Calculated properties

When monoclinic Mn3Ti3O8 (space group P2_1/c, #14) is calculated with r²SCAN+U, the magnetic moment is 0.00 μB/atom. When GaS (space group C2/m) is calculated with r²SCAN+D4, the magnetic moment is 0.00 μB/atom. We ran r2SCAN meta-GGA on hexagonal Zr5Pb3Te (space group P6_3/mcm, #193) and found that its magnetic moment is 0.00 μB/atom. When cubic LiVCo2 (space group Fm-3m, #225) is calculated with GGA-PBE, the magnetic moment is 0.00 μB/atom.